Computed values

| formula | symmetry | theory | average nearest-neighbor distance at the 8-coordinate Sc site [Å] |
|---|---|---|---|
| Y5ScTa2O14 | C2/m, No. 12 | DFT (PBEsol) | 2.420 |
| ScTaO4 (scandium tantalate) | P2_1/c, No. 14 | DFT (PBE) | 2.419 |
| YScTa2O8 | P2, No. 3 | DFT-LDA | 2.311 |
| wolframite-type scandium niobate | P2/c, No. 13 | DFT (PBEsol) | 2.374 |